Crystal; Case; Method; Remark; a-axis lattice parameter [Å]; Lattice constant b [Å]; Cell length c [Å]
polar orthorhombic (Pca21) ZrO2 with Sc on 6.25% of the cation sites and compensating vacancies on 1.56% of the O sites; (001) film at -2% biaxial strain, one quasi-random Zr30Sc2O63 cell; LDA; not checked against measurements; 5.097; 4.915; 5.115